{"formula": "γ-VH2", "case": "W_V defect, sublattice concentration 1/16", "xc": "HSE06", "density of states within about 0.4 eV of the Fermi level [states/eV per atom]": 0.400}
{"formula": "Sr2GeO4", "sg": "I4/mmm, No. 139", "case": "Ge_i^{0} defect, supercell size: 35 atoms, reference: pure elements", "xc": "PBEsol", "defect formation energy [eV]": 5.71}
{"formula": "La3AuGa2(110)", "sg": "P4/mmm, No. 123", "case": "film 10.6 angstroms in thickness", "xc": "rMS-RPBEl", "work function [eV]": 2.60}
{"formula": "PdAuNiSn2(11-20)", "sg": "P3m1, No. 156", "case": "film 6.5 angstroms in thickness", "xc": "HSE06", "theoretical band gap [eV]": 0.00}
{"formula": "ordered Cd0.6Zn0.4Se0.2Te0.8", "sg": "R3m, No. 160", "case": "V_Zn^{0} defect (site 1 of 2), supercell size: 40 atoms, reference: pure elements", "xc": "vdW-DF3-opt2", "remark": "doubtful: it includes the strain energy of another functional's geometry", "defect formation energy [eV]": 1.99}
{"formula": "Ta7Rh6(10-11)", "sg": "R-3m, No. 166", "case": "film 4.4 angstroms in thickness", "xc": "HSE06", "work function [eV]": 4.11}
{"formula": "Hf3GaO", "sg": "Cmcm, No. 63", "xc": "r2SCAN", "energy of formation [eV per atom]": -1.37}
{"formula": "Nb2Mo(001)", "sg": "I4/mmm, No. 139", "case": "film 14.6 angstroms in thickness", "xc": "MACE-MPA-0 (machine-learned potential)", "surface energy [J/m²]": 2.08}
{"formula": "L12 TmAl3", "xc": "PBEsol+SOC", "density of states within about 0.2 eV of the Fermi level [states/eV per atom]": 2.292, "largest spin moment on one atom [μB]": 1.157, "largest orbital moment on one atom, in size [μB]": 2.044}
{"formula": "Bi4Se3O4", "sg": "Amm2, No. 38", "case": "Sn_Bi defect (site 1 of 3), 8.33% Sn doping", "xc": "LDA", "remark": "doubtful", "net spin moment of the cell [μB]": 0.000, "largest spin moment on one atom [μB]": 0.000}
{"formula": "ordered Sc0.25In0.5Al0.25N", "sg": "P2/m, No. 10", "case": "As_N defect (next to 2 Al, 3 In and 1 Sc), sublattice concentration 1/16", "xc": "r2SCAN", "substitution energy [eV]": 3.14}
{"formula": "Ta4WC2N3", "sg": "Cm, No. 8", "xc": "r2SCAN", "lattice constant a [Å]": 12.56, "lattice constant b [Å]": 2.956, "lattice constant c [Å]": 5.867}